Computed values

Q: What does r2SCAN+rVV10 give for the band of the antisymmetric deformation of SiH3 bonded to Si (2 modes per cell) at the reacting site after the step Si2H6(g) → Si2H5* + H* (at the two atoms of one dimer (bare Si and bare Ge)) on otherwise H-covered Si(001)-2×1 (2.4 nm² cell) (remark: not checked against measurements; the product may have lower forms)?
A: The infrared intensity (per cell, field normal to the surface) is 37 km/mol.

Task: estimate the r2SCAN+rVV10 result for the band of the symmetric C-H stretch of CH3 bonded to Ir (one mode per cell) at the reacting site after the step Pt(MeCp)Me3 → Pt(MeCp)Me2* + Me* on bare Ir(111) (1.0 nm² cell) (remark: not checked against measurements; other bonds also changed, which the equation doesn't show; the product may have lower forms).
Answer: infrared intensity (per cell, field normal to the surface) 3.2 km/mol

Q: What does GGA-PBEsol give for the band of the umbrella of CH3 bonded to Si (3 modes per cell) at the reacting site before the step O-SiMe3* + InMe3 → O-InMe2* + SiMe4 (earlier: SiMe3(NMe2) binds at O-H and loses NMe2 as HNMe2) on low-cristobalite SiO2(101) (single-silanol coverage: 4.9 nm⁻²) (1.6 nm² surface cell) (remark: not checked against measurements; rough, from few k-points)?
A: The infrared intensity (per cell, summed over both in-plane directions) is 99 km/mol.

Q: What does GGA-PBEsol give for the band of the antisymmetric Rh-N stretch of NH2 bonded to two Rh (2 modes per cell) at the reacting site after the step N2H4 → NH2* + NH2* (N2H4 dissociates at its N-N bond) on uncovered (111) face of rhodium (1.0 nm² surface cell) (remark: not checked against measurements; the product may have lower forms)?
A: The infrared intensity (per cell, field normal to the surface) is 0.0 km/mol.